Calculated properties

With rev-vdW-DF2, we obtain for the HCHO adsorbate on Ru(0001) with an existing adlayer of 1.9 C5H4Me per nm² (supercell area of 1.59 nm²) a d(C_ads–Ru_surf), shortest of 2.29 Å, a d(O_ads–Ru_surf), shortest of 2.06 Å, a maximum C–H bond distance in the adsorbate of 1.16 Å and a d(C–O) in the adsorbate of 1.34 Å.